DFT results

We ran B3LYP-D4/C-PCM with 12 explicit outer waters on aqueous [Fe(CH2N5)2(H2O)4] (octahedral, quintet, ligand bound by 2 ring N; ligand, in any protonation state: 5-aminotetrazolate) and found that its mean Fe–N_ring bond distance is 2.168 Å, its d_avg(Fe–OH₂) is 2.207 Å, its number of H-bonds donated to outer-shell waters is 7 and its H-bond count with outer waters (solute as acceptor) is 9.